* TlAgAlF7 (No. 74): r2SCAN+rVV10, averaged at 300 K mean hole effective mass mh* 8.84 m_0
* KPd2Se3 (No. 164): r2SCAN+rVV10, without spin-orbit coupling, averaged at 300 K, over all directions mean hole effective mass mh* 1.22 m_0
* HgCd3As2Br2 (No. 51): r2SCAN+rVV10, averaged at 300 K mean hole effective mass mh* 0.50 m_0
* ZrNH (No. 216): r2SCAN, without spin-orbit coupling, averaged at 300 K, over all directions mean hole effective mass mh* 0.93 m_0
* ZnAlAsSe (No. 160): r2SCAN+rVV10, without spin-orbit coupling, averaged at 300 K, over all directions mean hole effective mass mh* 0.52 m_0
* Zn4In2As3I5 (No. 25): r2SCAN, without spin-orbit coupling, averaged at 300 K mean hole effective mass mh* 0.23 m_0
* Hf(CN2)2 (hafnium carbodiimide) (No. 224): r2SCAN, averaged at 300 K, over all directions mean hole effective mass mh* 1.25 m_0
* Na2HgGeS4 (No. 121): r2SCAN, averaged at 300 K, over all directions mean hole effective mass mh* 1.66 m_0
* Si8BC8P (No. 156): r2SCAN+rVV10, without spin-orbit coupling, averaged at 300 K, over all directions mean hole effective mass mh* 0.68 m_0
* ZnB2S4 (No. 82): r2SCAN+rVV10, averaged at 300 K mean hole effective mass mh* 1.04 m_0
* Ca2OCl2 (Ibam): r2SCAN, averaged at 300 K, over all directions mean hole effective mass mh* 3.84 m_0
* alpha-diarsenic triselenide: r2SCAN+rVV10, without spin-orbit coupling, averaged at 300 K, over all directions mean hole effective mass mh* 0.79 m_0
* TmTh2Pt2AgSn3 (No. 156): r2SCAN, without spin-orbit coupling, averaged at 300 K, over all directions mean hole effective mass mh* 0.39 m_0
* RbNbS2 (P63/mmc): r2SCAN+rVV10, without spin-orbit coupling, averaged at 300 K, over all directions mean hole effective mass mh* 0.49 m_0
* Zn2SiS4 (I-4): r2SCAN+rVV10, averaged at 300 K mean hole effective mass mh* 1.11 m_0
* Ba3Sn2O5S2 (P4/mmm): r2SCAN+rVV10, averaged at 300 K mean hole effective mass mh* 0.96 m_0
* AlGeSi2Te (No. 166): r2SCAN+rVV10, without spin-orbit coupling, averaged at 300 K, over all directions mean hole effective mass mh* 0.38 m_0
* K2SnSi3O9·H2O (No. 14): r2SCAN, averaged at 300 K, over all directions mean hole effective mass mh* 8.03 m_0
* Zn2InOF5 (No. 65): r2SCAN+rVV10, averaged at 300 K mean hole effective mass mh* 3.14 m_0
* NH4GeBO4 (No. 33): r2SCAN, averaged at 300 K, over all directions mean hole effective mass mh* 11.02 m_0
* MgSeO4 (magnesium selenate) (No. 63): r2SCAN, without spin-orbit coupling, averaged at 300 K, over all directions mean hole effective mass mh* 2.39 m_0
* Y2Sn2O5S2 (No. 139): r2SCAN+rVV10, averaged at 300 K mean hole effective mass mh* 0.82 m_0
* TlAgAlOF5 (No. 74): r2SCAN+rVV10, averaged at 300 K mean hole effective mass mh* 3.35 m_0
* Lu2CoMnO6 (No. 14): r2SCAN+U, averaged at 300 K mean hole effective mass mh* 4.63 m_0
* BaCa2Cd4Zn2P6 (No. 12): r2SCAN, averaged at 300 K, over all directions mean hole effective mass mh* 0.40 m_0
* KSbO(OH)4 (No. 2): r2SCAN, averaged at 300 K, over all directions mean hole effective mass mh* 5.49 m_0
* Mg4TiN4 (No. 2): r2SCAN, averaged at 300 K, over all directions mean hole effective mass mh* 3.57 m_0
* Sb2SeS2 (No. 62): r2SCAN+rVV10, without spin-orbit coupling, averaged at 300 K, over all directions mean hole effective mass mh* 0.91 m_0
* Ba4Pt3Si16P4 (No. 218): r2SCAN+rVV10, without spin-orbit coupling, averaged at 300 K, over all directions mean hole effective mass mh* 0.91 m_0
* Mg2Hf2(CN2)3N2 (R-3m): r2SCAN, averaged at 300 K, over all directions mean hole effective mass mh* 2.72 m_0
* SnGe3O8 (No. 71): r2SCAN, averaged at 300 K, over all directions mean hole effective mass mh* 1.46 m_0
* BiScO3 (bismuth scandium oxide) (No. 161): r2SCAN+rVV10, without spin-orbit coupling, averaged at 300 K, over all directions mean hole effective mass mh* 3.36 m_0